Calculated properties

formula & case & method & remark & shortest bond length Ge-Ge [Å] & longest bond length Ge-Ge [Å] \\
\hline
bare Ge(111), with adatoms and rest atoms (2×2) & surface Ge atom (bonded to 4 Ge; 2.0 Å below the surface's top heavy atom; one of 9 alike) & r2SCAN+rVV10 & the real surface's full reconstruction is left out & 2.48 & 2.51 \\